{"formula": "a-InGaZnO4 (low density, 4.75 g/cc)", "case": "Zn atom (bonded to 4 O; 3.05 Å from the defect) at interstitial H (charge -1; as a hydroxyl; nearest metals Zn at 2.5 Å, In at 2.6 Å, Zn at 2.6 Å, In at 3.0 Å and Zn at 3.0 Å)", "xc": "r²SCAN", "remark": "not checked against measurements; a learned potential made the glass; it may ionize in a larger cell; metals trap two of the electrons, and in HSE06 such forms are almost never as stable as charge +1; without the cell's charged background, about 0.2 eV higher per unit of positive charge; with the core hole its sign may differ", "Zn 1s binding energy shift in the initial-state approximation, relative to the Zn mean in the pristine film [eV]": 0.27, "initial-state Zn 1s core-level shift (CLS) from the same atom's binding energy in the pristine structure [eV]": 0.47}